First-principles data

compound; system; observed; functional; remark; result
film of AuSn(10-11) on strontium selenide (100); -; -; r2SCAN+rVV10 with HSE06 band edges; this method failed a lab check: a barrier's change between two metals on one substrate; "electron barrier 1.37 eV; hole barrier 1.57 eV"
AuCu3–β-Ga2O3(100) interface; -; -; r2SCAN with HSE06 band edges; this method failed its lab check; "electron barrier 0.87 eV; hole barrier 3.31 eV"
film of hexagonal carbon(0001) on zirconium silicate (100); -; -; r2SCAN+rVV10 with HSE06 band edges; this method failed a lab check: a barrier's change between two metals on one substrate; "electron barrier 2.02 eV; hole barrier 4.47 eV"
Er3Si5–In2AsP(110) interface; -; -; r2SCAN with HSE06 band edges; "this method failed a lab check: a barrier's change between two contacts on one III–V crystal; this method failed a lab check: a barrier's change between two nitrides or other such compounds on Si or Ge; 4f levels left out"; "electron barrier -0.37 eV; hole barrier 1.12 eV"
substitutional Sn on the Ge site at the NiGe(212)/Ge(001) interface; 1.55 × 10¹⁴ atoms per square centimeter; -; hybrid DFT (HSE06); "an idealized interface; the same calculation in r2SCAN failed its lab check"; "electron barrier 0.58 eV; hole barrier 0.16 eV"
copper(001) coating on lanthanum oxybromide (001); -; -; r2SCAN+rVV10 with HSE06 band edges; -; electron barrier 1.25 eV
titanium hydride–aluminum nitride (000-1) interface; -; -; r2SCAN with HSE06 band edges; this method failed its lab check; "electron barrier 0.49 eV; hole barrier 5.12 eV"
rhenium monosilicide–silicon(100) interface, with segregated P; -; -; r2SCAN with HSE06 band edges; this method failed its lab check; "electron barrier 0.51 eV; hole barrier 0.61 eV"
film of sodium(110) on gadolinium tantalate (001); -; -; r2SCAN+rVV10 with HSE06 band edges; "this method failed a lab check: a barrier's change between two metals on one substrate; 4f levels left out"; "electron barrier 0.40 eV; hole barrier 5.20 eV"
R-3m Sb(0001) on Pna21 CdP2(100); -; Sb on CdP2: Schottky barrier for electrons = 0.94 eV (single crystal, 2e+16 carriers per cm³, n-type, metal deposited in vacuum, cleaved surface); r2SCAN+rVV10 with HSE06 band edges; this method failed a lab check: a barrier's change between two metals on one substrate; "electron barrier 1.41 eV; hole barrier 0.70 eV"
osmium–aluminum nitride (000-1) interface; -; -; r2SCAN with HSE06 band edges; this method failed its lab check; "electron barrier 2.97 eV; hole barrier 2.64 eV"
I4/mmm MoSi2(001) on Fm-3m SrSe(100); -; -; r2SCAN+rVV10 with HSE06 band edges; this method failed a lab check: a barrier's change between two metals on one substrate; "electron barrier 0.87 eV; hole barrier 2.07 eV"
B0.6Ba0.4O1.11N0.12 on top of silicon; -; -; r2SCAN with hybrid band edges; "a learned potential made the glass; this method failed its lab check"; "electron barrier 1.797 eV; hole barrier 3.60 eV"
Sc substituting for Pt at the PtSi(001)/Si(001) interface; 0.84 × 10¹⁴ atoms per square centimeter; -; hybrid DFT (HSE06); "another sort of site lies lower; an idealized interface; the same calculation in r2SCAN failed its lab check"; "electron barrier 0.97 eV; hole barrier 0.18 eV"
film of zirconium monosulfide (001) on platinum disulfide (0001); -; -; r2SCAN+rVV10 with HSE06 band edges; this method failed a lab check: a barrier's change between two metals on one substrate; "electron barrier 0.39 eV; hole barrier 0.81 eV"
film of molybdenum phosphide (10-10) on Ba4Ta2O9(10-10); -; -; r2SCAN+rVV10 with HSE06 band edges; this method failed a lab check: a barrier's change between two metals on one substrate; "electron barrier 4.76 eV; hole barrier 0.84 eV"